PBEsol run on CsO3Cl [Pnma] finished: static dielectric constant ε0 = 5.0
PBEsol run on NbAlC2 (niobium aluminum carbide) [#123] finished: mean atomic volume = 10.4 Å³/atom
LDA run on SnO (tin oxide) [#31] (remark: doubtful: it relaxed to a cell whose proportions differ from the given one's by over 8%) finished: relative energy E_rel (reference: Cmc21 structure) = -7.51 meV per atom
PBEsol run on ordered Cd0.5Zn0.5Se [#156], fixed CdZnS2 cell (remark: without LO-TO splitting) finished: highest optical phonon frequency at Γ = 274 1/cm
PBEsol run on MoO9Te2 [#164], at p = 3 GPa finished: lattice parameter a = 5.324 angstrom, unit-cell parameter c = 6.516 angstrom, volumetric mass density = 5.139 g/cm³, mean distance to the closest neighbouring atom = 1.878 angstrom, minimum first-shell coordination distance d_min of O = 1.875 angstrom, longest center-to-vertex distance in the O coordination polyhedron = 1.889 angstrom
PBE+D3(BJ) run on AlB5N5P [#156] finished: mean atomic volume = 9.9 Å³/atom
MACE-MPA-0 (machine-learned potential) run on Ba2O6SbTa [#148] (remark: without LO-TO splitting) finished: highest optical phonon frequency at Γ = 724 1/cm
LDA (VWN) run on ordered Mg2Si0.5Ge0.5 [#123], under uniaxial strain of +1.5% in the [100] direction (remark: doubtful: the gap is so narrow that the bands may be crossed or inverted) finished: calculated band gap = 0.04 eV